Computed values

A Zn atom (neighbours O at 1.86, 1.87, 1.94 and 2.34 Å; nearest metal In at 3.03 Å) in InGaZnO4 (amorphous, quench rate = 270 K/ps) (defect-free quenched configuration #8) was studied in DFT-r2SCAN (remark: not checked against measurements; a learned potential made the glass), where its Zn 1s BE shift (initial state only) vs. mean Zn BE of the defect-free film equals -0.05 eV.